{"compound": "AgIn5", "space_group": "P4/mmm", "system": "(110) surface, 9.2 Å film", "method": "DFT (LDA)", "workfunction [eV]": 4.23}